| Compound | Symmetry | Functional | Result |
|---|---|---|---|
| hexagonal Sc3Pd2Ag3 | P-62m | r²SCAN | 3d orbital population per Sc atom (occupied states) 1.8; centroid of the occupied Sc 3d PDOS (EF = 0) -2.21 eV; 4d orbital population per Pd atom (occupied states) 9.3; centroid of the occupied Pd 4d PDOS (EF = 0) -3.71 eV; 4d orbital population per Ag atom (occupied states) 9.8; centroid of the occupied Ag 4d PDOS (EF = 0) -5.02 eV |
| rhombohedral Ti4Ni3Ga | R-3m | r²SCAN | EFG Vzz (Ga) -1.61 ×10²¹ V/m²; η of the EFG at Ga 0.00; abs(CQ) for Ga 6.65 MHz; highest ν_NQR(Ga) 3.33 MHz |